First-principles data

DFT (r2SCAN) run on Co4CuC4 (P-3m1) finished: ΔHf = 0.2 eV atom⁻¹
DFT (r2SCAN) run on lithium barium orthosilicate (Li2BaSiO4) (P6_3cm) finished: ΔHf = -2.9 eV atom⁻¹
DFT (r2SCAN) run on Zr2AuIn2 (Pmm2) finished: ΔHf = -0.5 eV atom⁻¹
r2SCAN+rVV10 run on BeSi2Sb2 (I41/amd) finished: ΔHf = 0.0 eV atom⁻¹
r2SCAN+U run on ErNi2ScO5 (Pbam) finished: ΔHf = -2.7 eV atom⁻¹
DFT (r2SCAN) run on Ca2GaSnN3 (P2_1/c) finished: ΔHf = -0.7 eV atom⁻¹
r2SCAN+rVV10 run on Ca7Cd25Al16As16S32 (R3m) finished: ΔHf = -1.0 eV atom⁻¹
DFT (r2SCAN) run on Sr2TiSiO6 (P2_1) finished: ΔHf = -3.3 eV atom⁻¹